First-principles data

1. Ta5NbC6 (space group C2/m), -0.8% uniaxial strain along [100]: PET-OMAD-S (machine-learned potential) mean atomic volume 10.9 A^3/atom
2. marcasite iron disulphide (space group #58): LDA (remark: doubtful) average electronic part of the relative permittivity 20.25, zero-frequency electronic refractive index (directional average) 4.500 [experiment: FeS2 (Pa-3): electronic permittivity 19.8 (298 K), refractive index 2.6 (at 550 nm)]
3. ordered Sc0.6In0.4N (space group #139): SevenNet-0 (machine-learned potential) formation energy -1.07 eV per atom
4. In3Ga2AlP6 (space group #8), +2% uniaxial strain along [100], other dimensions held: PBE0@PBE calculated direct gap Eg,dir 2.167 eV
5. ordered BiTa0.5Nb0.5O4 (space group #6), -1.5% uniaxial strain along [100]: PBEsol ΔE vs. the undeformed cell 0.897 meV atom⁻¹, uniaxial stress (tension positive) -1.037 GPa
6. CoB2GeO6 (space group #148): PBE+U mean atomic volume 9.0 A^3/atom
7. ScHO2 (space group #36): r2SCAN+rVV10 mean atomic volume 10.5 A^3/atom
8. ordered AlSe0.75S0.25 (space group #156): HSE06@PBE calculated E_gap 1.95 eV